Calculated properties

When the reaction O-SiHCl2* + NH3 → O-SiHCl(NH2)* + HCl (co-reactant's ligand exchange; following O-H* + SiHCl3 → O-SiHCl2* + HCl; the grafted Si is bonded to one O of the surface) on α-cristobalite SiO2(101) with 4.9 single Si-OH groups per nm² (cell cross-section 1.63 nm² parallel to the surface) is calculated with transition-state theory on ωB97M-V//r2SCAN+rVV10 (remark: r2SCAN+rVV10 missed its lab check on barriers; the products lie above the transition state), the log10 r (r in s⁻¹ per free site), from the gas phase at 1 Torr and 100 °C is 1.6, the log10 r (r in s⁻¹ per free site), from the gas phase at 1 Torr and 200 °C is 1.4, the log10 r (r in s⁻¹ per free site), from the gas phase at 1 Torr and 300 °C is 1.3, the log10 r (r in s⁻¹ per free site), from the gas phase at 1 Torr and 400 °C is 1.3, the log10 k (s⁻¹) for barrier crossing from the adsorbed state, 100 °C is 5.5 and the log10 k (s⁻¹) for barrier crossing from the adsorbed state, 200 °C is 6.9. We ran LAK on r2SCAN geometries on an O atom (bonded to 1 In and 2 Ga at 1.86 to 2.13 Å) in amorphous In-Ga-Zn-O (In:Ga:Zn = 1:3:2) (no defects, quench #3) (remark: such values missed their lab check; a learned potential made the glass) and found that its ¹⁷O quadrupolar coupling constant C_Q is 3.26 MHz.